First-principles data

| Formula | Space group | Method | Average distance from the Ca site to its 6 nearest neighbors [angstrom] |
|---|---|---|---|
| TiZr$_{2}$Ca$_{3}$N$_{6}$ | #12 | DFT-r2SCAN | 2.467 |
| Ca$_{5}$SeS$_{3}$Te | #8 | DFT-r2SCAN | 2.949 |